Formula & Space group & System & Theory & Remark & Result \\
\hline
monoclinic HfO2 & P21/c & C on O's site next to La on Hf's site, charge 0, spin 1/2, on the O site with 4 Hf at a mean 2.20 Å, about C1 symmetry, nucleus: O with 4 Hf at 2.12 to 2.35 Å, 2.6 Å from the atom with the most spin & DD-PBE0 on HSE06 geometries & - & ¹⁷O isotropic hyperfine coupling constant -12.5 MHz; electron–nuclear dipolar coupling constant T for ¹⁷O (A∥ = A$_{iso}$ + 2T) -4.52 MHz; ¹⁷O quadrupolar coupling constant C$_{Q}$ -1.40 MHz; N↑ − N↓ in the atom's Voronoi cell 0.028 electrons \\
β-Ga$_{2}$O$_{3}$ & - & Se atom occupying an O lattice site (SeO), charge +3, spin 1/2, on the O site with 3 Ga at a mean 1.91 Å, about C1 symmetry, nucleus: O with 1 Se at 1.78 Å and 2 Ga at 1.96 to 2.21 Å, 1.78 Å from the atom with the most spin & HSE & this charge is never the stable one & ¹⁷O isotropic hyperfine coupling constant -10.7 MHz; electron–nuclear dipolar coupling constant T for ¹⁷O (A∥ = A$_{iso}$ + 2T) -15.1 MHz; ¹⁷O quadrupolar coupling constant C$_{Q}$ -9.80 MHz; EFG asymmetry parameter η 0.42; N↑ − N↓ in the atom's Voronoi cell 0.074 electrons; atomic s spin population ρ$_{s}$ (PAW sphere) 0.002 electrons \\
alpha-Al$_{2}$O$_{3}$ & - & complex of a Zn atom occupying an Al lattice site and a Zn atom occupying an Al lattice site (ZnAl–ZnAl), charge 0, spin 1, about Ci symmetry, nucleus: O with 3 Al at 1.83 to 1.97 Å and 1 Zn at 2.10 Å, 2.61 Å from the atom with the most spin, mean of 2 alike & r2SCAN on HSE06 geometries & HSE06, which gave the structure, may spread the hole too far; in a test radical the isotropic part was over 25% off the all-electron value & ¹⁷O isotropic hyperfine coupling constant -4.88 MHz; electron–nuclear dipolar coupling constant T for ¹⁷O (A∥ = A$_{iso}$ + 2T) -5.51 MHz \\
monoclinic ZrO2 & P21/c & vanadium (V, which isn't a vacancy) on Zr's site, charge -2, spin 3/2, about C1 symmetry, nucleus: O with 3 Zr at 2.11 to 2.21 Å and 1 V at 2.21 Å, 2.21 Å from the atom with the most spin & r2SCAN on HSE06 geometries & in a test radical the isotropic part was over 25% off the all-electron value & ¹⁷O isotropic hyperfine coupling constant 0.11 MHz; electron–nuclear dipolar coupling constant T for ¹⁷O (A∥ = A$_{iso}$ + 2T) 0.31 MHz \\
ordered Hf$_{0.5}$Zr$_{0.5}$O$_{2}$ & Pc & Ta atom occupying a Hf lattice site (TaHf), polar orthorhombic phase, Hf and Zr in alternate (001) planes, charge -1, spin 1, about C1 symmetry, nucleus: O with 1 Hf at 2.02 Å, 1 Zr at 2.08 Å and 1 Ta at 2.17 Å, 2.17 Å from the atom with the most spin & DD-PBE0 on HSE06 geometries & - & ¹⁷O isotropic hyperfine coupling constant 0.63 MHz; electron–nuclear dipolar coupling constant T for ¹⁷O (A∥ = A$_{iso}$ + 2T) 1.37 MHz; ¹⁷O quadrupolar coupling constant C$_{Q}$ 1.81 MHz; N↑ − N↓ in the atom's Voronoi cell 0.068 electrons \\
HfSiO$_{4}$ & I4$_{1}$/amd & complex of an Y atom occupying a Hf lattice site and a H interstitial defect ($\mathrm{Y_{Hf}}$–$\mathrm{H_{i}}$), charge -1, spin 1/2, about C1 symmetry, nucleus: O with 1 Si at 1.63 Å, 1 Hf at 2.09 Å and 1 Y at 2.41 Å, 1.9 Å from the atom with the most spin & HSE & this charge is never the stable one & ¹⁷O isotropic hyperfine coupling constant -59.4 MHz; electron–nuclear dipolar coupling constant T for ¹⁷O (A∥ = A$_{iso}$ + 2T) -24.0 MHz; ¹⁷O quadrupolar coupling constant C$_{Q}$ -3.25 MHz; EFG asymmetry parameter η 0.28; N↑ − N↓ in the atom's Voronoi cell 0.136 electrons; atomic s spin population ρ$_{s}$ (PAW sphere) 0.008 electrons \\
rock-salt MgO & - & Na atom occupying a Mg lattice site (NaMg), charge 0, spin 1/2, about Cs symmetry, nucleus: O with 6 Mg at 2.08 to 2.12 Å, 2.92 Å from the atom with the most spin & PBEsol on HSE06 geometries & HSE06, which gave the structure, may spread the hole too far; its structure isn't quite that of the measured centre & ¹⁷O isotropic hyperfine coupling constant -0.51 MHz; electron–nuclear dipolar coupling constant T for ¹⁷O (A∥ = A$_{iso}$ + 2T) -3.74 MHz; ¹⁷O quadrupolar coupling constant C$_{Q}$ -0.47 MHz; N↑ − N↓ in the atom's Voronoi cell 0.024 electrons \\